Crystal & Case & Method & Remark & Thermochemical threshold energy at 0 K [eV] \\
\hline
gas-phase dissociative electron attachment e⁻ + AlH2(NMe3) → AlH(NMe3)⁻ (as loosely held pieces) + H & - & CCSD(T)//ωB97X-D3(BJ) & not checked against measurements & 2.94 \\
polar dissociation of an isolated MoCl₃(NH₂) molecule to MoCl₃⁺ and NH₂⁻ by electron impact & - & r2SCAN-D4//ωB97X-D3(BJ) & not checked against measurements & 11.36 \\
electron-induced heterolytic cleavage AlHFCl → AlFCl⁺ + H⁻ in the gas phase & - & PBE0-D3(BJ)//ωB97X-D3(BJ) & not checked against measurements & 11.13 \\
dissociative electron ionisation of an isolated InFI₂ molecule into InFI⁺, atomic iodine and 2 outgoing electrons & - & CCSD(T)//ωB97X-D3(BJ) & not checked against measurements & 10.58 \\
fragmentation of a free OsI molecule into the Os⁻ anion and atomic iodine upon electron capture & - & CCSD(T)//ωB97X-D3(BJ) & not checked against measurements & 1.29 \\
the gas-phase dissociative electron attachment e⁻ + CCl2I → CCl2 + I⁻ & - & CCSD(T)//ωB97X-D3(BJ) & not checked against measurements & -1.41 \\
dissociative electron ionisation of an isolated WOCl₄(C₂H₄) molecule into WCl₄(C₂H₄)⁺, atomic oxygen and 2 outgoing electrons & - & ωB97M-V//ωB97X-D3(BJ) & not checked against measurements & 13.66 \\
gas-phase ion-pair formation e⁻ + Si(NH2)(NMe2)3 → Si(NMe2)3⁺ + NH2⁻ + e⁻ & - & r2SCAN-D4//ωB97X-D3(BJ) & not checked against measurements & 8.88 \\
dissociative electron attachment to gas-phase Rh(OH)₃ forming OH⁻ and Rh(OH)₂ & - & B2GP-PLYP-D3(BJ)//ωB97X-D3(BJ) & not checked against measurements & 1.13 \\
the gas-phase ion-pair formation e⁻ + VO2(OH) → VO(OH)⁺ + O⁻ + e⁻ & - & B2GP-PLYP-D3(BJ)//ωB97X-D3(BJ) & not checked against measurements & 12.76 \\
dissociative attachment of a free electron to (CF₃)₂CHOH (gas phase, products CF₃CH(O)CF₃⁻ and H) & parent molecule: hexafluoroisopropanol & ωB97M-V//ωB97X-D3(BJ) & not checked against measurements & 1.31 \\
dissociative electron ionisation of an isolated MoO₂(OH)₂ molecule into MoO₂(OH)⁺, neutral OH and 2 outgoing electrons & - & r2SCAN-D4//ωB97X-D3(BJ) & not checked against measurements & 13.55 \\
the gas-phase ion-pair formation e⁻ + LaCl2(NMe2) → LaCl2⁺ + NMe2⁻ + e⁻ & - & B2GP-PLYP-D3(BJ)//ωB97X-D3(BJ) & not checked against measurements & 9.22 \\
gas-phase ion-pair formation e⁻ + Mo(PhEt)2 → Mo(PhEt)⁻ + PhEt⁺ + e⁻ & PhEt: ethylbenzene & PBE0-D3(BJ)//ωB97X-D3(BJ) & not checked against measurements & 11.60 \\
gas-phase dissociative ionization e⁻ + Hf(NMe2)3(OiPr) → Hf(NMe2)2(OiPr) + NMe2⁺ + 2 e⁻ & - & ωB97M-V//ωB97X-D3(BJ) & not checked against measurements; a ground state's spin is unsure; the ion is taken intact, though it has a lower isomer & 12.93 \\
gas-phase dissociative electron attachment e⁻ + Sn(NMe2)2 → Sn(NMe2)⁻ + NMe2 & - & r2SCAN-D4//ωB97X-D3(BJ) & not checked against measurements & 1.58 \\
EI fragmentation of gaseous Co(NO) to Co⁺ (Co(NO) + e⁻ → Co⁺ + NO + 2e⁻) & - & PBE0-D3(BJ)//ωB97X-D3(BJ) & not checked against measurements; a ground state's spin is unsure; lacks the spin-orbit correction & 8.99 \\
dissociative electron ionisation of an isolated CrOCl molecule into CrCl⁺, atomic oxygen and 2 outgoing electrons & - & r2SCAN-D4//ωB97X-D3(BJ) & not checked against measurements & 13.69 \\
dissociative electron ionisation of an isolated Rh(SiH₃)(CO)₂ molecule into Rh(CO)₂⁺, neutral SiH₃ and 2 outgoing electrons & - & ωB97M-V//ωB97X-D3(BJ) & not checked against measurements; a ground state's spin is unsure & 10.57 \\
gas-phase dissociative electron attachment e⁻ + Si(CH2Ph)(OMe)3 → Si(CH2Ph)(OMe)2 + OCH3⁻ & - & PBE0-D3(BJ)//ωB97X-D3(BJ) & not checked against measurements & 3.55 \\
gas-phase dissociative electron attachment e⁻ + AlCl(OSiMe3) → AlCl + OSiMe3⁻ & - & B2GP-PLYP-D3(BJ)//ωB97X-D3(BJ) & not checked against measurements & 0.84 \\
the gas-phase dissociative ionization e⁻ + Mo(vinyl)F5 → MoF5 + C2H3⁺ + 2 e⁻ & - & ωB97M-V//ωB97X-D3(BJ) & not checked against measurements; far from the other functionals & 9.73 \\
the gas-phase dissociative ionization e⁻ + BS → B⁺ + S + 2 e⁻ & - & PBE0-D3(BJ)//ωB97X-D3(BJ) & not checked against measurements & 14.56 \\
gas-phase dissociative electron attachment e⁻ + ZnCl(Me-amd) → ZnCl⁻ + Me-amd & Me-amd: N,N'-dimethylacetamidinato & r2SCAN-D4//ωB97X-D3(BJ) & not checked against measurements & 1.46 \\
the gas-phase dissociative ionization e⁻ + MoCpCl(CO)2 → MoCpCl(CO)⁺ + CO + 2 e⁻ & - & r2SCAN-D4//ωB97X-D3(BJ) & not checked against measurements; a ground state's spin is unsure & 8.69 \\
ionizing collision of an electron with a free AlHFCl molecule producing AlFCl + H⁺ + 2e & - & ωB97M-V//ωB97X-D3(BJ) & not checked against measurements & 17.11 \\
the gas-phase dissociative ionization e⁻ + GeMe2(OH)2 → GeMe2(OH) + OH⁺ + 2 e⁻ & - & PBE0-D3(BJ)//ωB97X-D3(BJ) & not checked against measurements & 17.40 \\
the gas-phase dissociative electron attachment e⁻ + MgH(NEtMe) → MgH⁻ + NEtMe & - & PBE0-D3(BJ)//ωB97X-D3(BJ) & not checked against measurements & 1.98 \\
gas-phase dissociative electron attachment e⁻ + CoCl2(NMe3) → CoCl(NMe3)⁻ + Cl & - & ωB97M-V//ωB97X-D3(BJ) & not checked against measurements & 4.07 \\
the gas-phase ion-pair formation e⁻ + Ga(O)H → GaO⁺ + H⁻ + e⁻ & - & PBE0-D3(BJ)//ωB97X-D3(BJ) & not checked against measurements & 12.04 \\
dissociative electron ionisation of an isolated VOCl₂ molecule into VCl₂⁺, atomic oxygen and 2 outgoing electrons & - & B2GP-PLYP-D3(BJ)//ωB97X-D3(BJ) & not checked against measurements & 15.22 \\
gas-phase electron-impact dissociative ionization SCl + e⁻ → S⁺ + Cl + 2e⁻ & - & CCSD(T)//ωB97X-D3(BJ) & not checked against measurements & 13.05 \\